BiSc3Te2 (Immm); DFT-PBEsol (remark: 100% if the elements aren't told apart); fraction of the Wulff shape covered by the predominant {hkl} family: 67 %
Sc2TaN3 (Pnma); DFT (r2SCAN) (remark: 98% if the elements aren't told apart); fraction of the Wulff shape covered by the predominant {hkl} family: 63 %
Sc3GeSe2 (Immm); r2SCAN+rVV10 (remark: 85% if the elements aren't told apart); fraction of the Wulff shape covered by the predominant {hkl} family: 51 %
Fe6CoSi (P4/mmm); r2SCAN+rVV10 (remark: 36% if the elements aren't told apart); fraction of the Wulff shape covered by the predominant {hkl} family: 20 %
Co4Ir5 (Immm); DFT (r2SCAN) (remark: 73% if the elements aren't told apart); fraction of the Wulff shape covered by the predominant {hkl} family: 39 %
Ti2Ta4Nb5 (P-1); r2SCAN+rVV10 (remark: 65% if the elements aren't told apart); fraction of the Wulff shape covered by the predominant {hkl} family: 12 %
Mn7Fe (P4/mmm); DFT (r2SCAN) (remark: 61% if the elements aren't told apart); fraction of the Wulff shape covered by the predominant {hkl} family: 39 %
PbY5Te4 (I4/m); DFT (r2SCAN) (remark: 99% if the elements aren't told apart); fraction of the Wulff shape covered by the predominant {hkl} family: 66 %
RhPd5 (P-3m1); r2SCAN+rVV10 (remark: 60% if the elements aren't told apart); fraction of the Wulff shape covered by the predominant {hkl} family: 41 %
Mn6GeSi (C2/m); DFT (r2SCAN) (remark: 75% if the elements aren't told apart); fraction of the Wulff shape covered by the predominant {hkl} family: 41 %
Ti3Co4Ga (R-3m); DFT (r2SCAN) (remark: 65% if the elements aren't told apart); fraction of the Wulff shape covered by the predominant {hkl} family: 34 %
FeCoSi2 (P21); DFT (r2SCAN) (remark: 33% if the elements aren't told apart); fraction of the Wulff shape covered by the predominant {hkl} family: 18 %
HfZr5N6 (C2/m); DFT (r2SCAN) (remark: 100% if the elements aren't told apart); fraction of the Wulff shape covered by the predominant {hkl} family: 67 %
Tb5SnTe4 (I4/m), face: (0 0 1); DFT-PBEsol (remark: 97% if the elements aren't told apart); fraction of the Wulff shape covered by the predominant {hkl} family: 63 %
Fe5Co (Cmmm); DFT (r2SCAN) (remark: 34% if the elements aren't told apart); fraction of the Wulff shape covered by the predominant {hkl} family: 22 %
Ta4Mo3Ir (Pmmm); DFT (r2SCAN) (remark: 63% if the elements aren't told apart); fraction of the Wulff shape covered by the predominant {hkl} family: 37.9 %
Mg5Al7O16 (P2/m); r2SCAN+rVV10 (remark: 66% if the elements aren't told apart); fraction of the Wulff shape covered by the predominant {hkl} family: 39 %
Ti4GeSi7 (P-1); DFT (r2SCAN) (remark: 44% if the elements aren't told apart); fraction of the Wulff shape covered by the predominant {hkl} family: 12 %
Mn3FeGe2 (Ibam); DFT (r2SCAN) (remark: 55% if the elements aren't told apart); fraction of the Wulff shape covered by the predominant {hkl} family: 30 %
Ta5Co (C2/m); DFT (r2SCAN) (remark: 62% if the elements aren't told apart); fraction of the Wulff shape covered by the predominant {hkl} family: 20 %
Fe7Co2 (P-3m1); DFT (r2SCAN) (remark: 40% if the elements aren't told apart); fraction of the Wulff shape covered by the predominant {hkl} family: 21 %
GdPaAs2 (P4/mmm); DFT (r2SCAN) (remark: 100% if the elements aren't told apart); fraction of the Wulff shape covered by the predominant {hkl} family: 67 %
Co4Si (P-1); DFT (r2SCAN) (remark: 39% if the elements aren't told apart); fraction of the Wulff shape covered by the predominant {hkl} family: 25 %
TlNd4Te3 (I4/mmm); r2SCAN+rVV10 (remark: 94% if the elements aren't told apart); fraction of the Wulff shape covered by the predominant {hkl} family: 63 %
MgHf4N5 (I4/m); DFT (r2SCAN) (remark: 96% if the elements aren't told apart); fraction of the Wulff shape covered by the predominant {hkl} family: 63 %
Ta5Nb5Mo2 (C2/m); DFT (r2SCAN) (remark: 69% if the elements aren't told apart); fraction of the Wulff shape covered by the predominant {hkl} family: 24 %
Sc5As4S (Immm); DFT (r2SCAN) (remark: 100% if the elements aren't told apart); fraction of the Wulff shape covered by the predominant {hkl} family: 67 %
Sc4As3S (Cmmm); r2SCAN+rVV10 (remark: 100% if the elements aren't told apart); fraction of the Wulff shape covered by the predominant {hkl} family: 68 %
V12CuGe3 (Pmmm); DFT-PBEsol (remark: 64% if the elements aren't told apart); fraction of the Wulff shape covered by the predominant {hkl} family: 22 %
Y2ZrN3 (Immm); DFT (r2SCAN) (remark: 99% if the elements aren't told apart); fraction of the Wulff shape covered by the predominant {hkl} family: 65 %
Sc5Bi4Se (I4/mmm); r2SCAN+rVV10 (remark: 100% if the elements aren't told apart); fraction of the Wulff shape covered by the predominant {hkl} family: 67 %
CsCo3O6 (Cmcm); DFT (r2SCAN); fraction of the Wulff shape covered by the predominant {hkl} family: 50 %; equilibrium morphology flatness: 2.18